Calculated properties

We ran r2SCAN+rVV10 on an unsupported (100) nanosheet comprising 6 cationic layers of antipolar Pbca-HfO2 (2 adsorbed NH3 per face per 26 Å² surface unit cell, indices based on a 10.0 × 5.2 × 5.0 Å unit cell) (remark: not checked against measurements; the lowest empty level may be a vacuum state; sensitive to the arrangement of H; the k-mesh can miss a band edge) and found that its χ (mean of both faces) is 0.44 eV.